DFT results

1. Si vacancy on the Ca/Si-terminated (001) surface of CrB-type CaSi, ideal bulk termination: DFT-PBEsol (remark: the same calculation in r2SCAN missed its lab check on pure metals' adatoms; may not be converged with the cell's size; this ideal face wouldn't be stable in equilibrium) migration barrier (along [100]) 1.42 eV, migration barrier (across [100]) 1.42 eV
2. interstitial N2 in amorphous InGaZnO_x (In:Ga:Zn = 4:2:3), E_F = E_CBM, with respect to N2(g), site bordering a void, geometry at charge 0: N2 molecule, both N atoms without metal bonds: DD-PBE0 (remark: a learned potential made the glass; not checked against measurements; without dispersion; one site in one model) formation energy (charge 0) 1.80 eV
3. silanol-terminated SiO2 (α-cristobalite, (101) face) with 4.9 single ≡Si–OH sites per nm², N atom (in C16H41HfN4; bonded to 2 C and Hf; N-C 1.46 Å, N-Hf 2.11 Å) of reacted Hf(NEt2)4 (turned into C16H41HfN4 (with H from the slab, on O)), adsorbed at an areal density of 0.61/nm²: HSE06 ΔSCF on r2SCAN+rVV10 geometries (remark: not checked against measurements; other products may be lower) core-level N 1s binding-energy shift (relative to N bonded to 2 C and Hf in gaseous Hf(NEt2)4) -0.47 eV
4. tetragonal CuSb2Y (P4/nmm, tetragonal), geometry optimized at the r²SCAN level: hybrid DFT (HSE06) product ρλ of resistivity and mean free path (constant mean free path, along a) 14.4 ×10⁻¹⁶ Ω m², product ρλ of resistivity and mean free path (constant mean free path, along c) 56.9 ×10⁻¹⁶ Ω m², product ρλ of resistivity and mean free path (constant mean free path, from the conductivity's mean over directions) 19.2 ×10⁻¹⁶ Ω m²
5. monoclinic ordered Ga0.125Al0.875N (Cm, monoclinic), Mg at an interstitial site (Mg(i)), atomically ordered alloy: DD-RSH-CAM (remark: a lower state may be missing; the carriers may be the host's own; a further charge may be stable; this method missed its lab check) highest stable charge 2 e, lowest stable charge 0.00 e
6. freestanding (100)-oriented monoclinic HfO2 (P21/c) thin film with a thickness of 5 cation layers, no adsorbates: r2SCAN+rVV10 (remark: the same calculation in HSE06 missed its lab check; the k-mesh can miss a band edge) ionisation energy (from the bulk band edge, face with the higher vacuum level) 7.94 eV, ionisation energy (from the bulk band edge, face with the lower vacuum level) 7.69 eV
7. the reaction SiH3CH3* → SiH2CH3* + H* on W(110): optB88-vdW//rev-vdW-DF2 (remark: not checked against measurements) reaction energy (each species adsorbed separately) -0.34 eV
8. gas-phase reaction B(OEt)3 + HF → BF(OEt)2 + EtOH: PBE0-D3(BJ) magnitude of the transition state's imaginary frequency 881 cm-1, F-H distance in the transition state (breaking bond) 1.220 Å, B-O distance in the transition state (breaking bond) 1.521 Å, O-H distance in the transition state (forming bond) 1.137 Å, B-F distance in the transition state (forming bond) 1.796 Å
9. Ga(NEt2)3 adsorbed on bare Cu(111), molecular adsorption, coverage 0.67 nm⁻²: rev-vdW-DF2 shortest bond from adsorbate Ga to surface Cu 2.53 Å
10. gaseous CH3CF2CF2: ωB97M-V//ωB97X-D3(BJ) (remark: not checked against measurements) adiabatic electron affinity (the anion is in loosely held pieces) 1.53 eV
11. Ta(NMe2)5 adsorbed on bare MgO(100), molecular adsorption, coverage 0.71 nm⁻²: r2SCAN+rVV10 deformation energy of the surface 0.00 eV, deformation energy of the adsorbate 0.08 eV, interaction energy of the deformed adsorbate and surface -1.00 eV, nonlocal dispersion term of the adsorption energy -0.66 eV
12. tetragonal (P42/nmc) HfO2 with uncompensated vacancies on 3.12% of the O sites, stress-free, Hf32O62 cell: r2SCAN+rVV10 (remark: not checked against measurements) Hill bulk modulus 205 GPa, Hill shear modulus 68 GPa
13. 2×1 reconstruction of Si(100) with one OH and one H coadsorbed on each dimer and OH at the same end of every dimer in a row, reaction O-H* + MoO2Cl2 → O-MoO2Cl* + HCl, in-plane cell area 1.18 nm²: rev-vdW-DF2//r2SCAN+rVV10 (remark: not checked against measurements) reaction energy (from the separated reactants to the adsorbed products) -0.25 eV, reaction energy (from the separated reactants to the separated products) -0.16 eV, desorption energy of the gaseous product 0.09 eV
14. gas-phase DEA reaction TaFCl4 + e⁻ → TaCl4 + F⁻: PBE0-D3(BJ)//ωB97X-D3(BJ) (remark: not checked against measurements) thermochemical threshold energy at 0 K 2.02 eV
15. β-Ga2O3 (C2/m) with Cl on 5.56% of the O sites (3.2×10²¹ cm⁻³), periodic array of neutral dopants, site beside 3 Ga (1 of them tetrahedral), at the undoped r2SCAN lattice, no spin-orbit coupling: DFT (r2SCAN) (remark: not checked against measurements) number of free electrons per dopant 1
16. SiClN(CH3)2 adsorbed on Si-terminated ZrSi2(021) (axes c < a < b): r2SCAN+rVV10//rev-vdW-DF2 (remark: the same calculation in rev-vdW-DF2 missed its lab check) formation energy (against CH4(g), NH3(g), SiH4(g), HCl(g) and H2(g)) -0.31 eV